Simulation summary

formula & system & functional & remark & mean length of the stretching bonds [Å] & Cartesian force constant between the bond's two atoms (along the bond) [eV/Å²] \\
\hline
amorphous SiO2 with 4.1 OH per nm² & band of the O-H stretch of OH bonded to Si (2 modes per cell) at the reacting site before the step O-H* + SiMe3(NEt2) → O-SiMe2(NEt2)* + CH4, 1.5 nm² cell & r2SCAN+rVV10 & one small patch, and a learned potential made the glass & 0.959 & 50.8 \\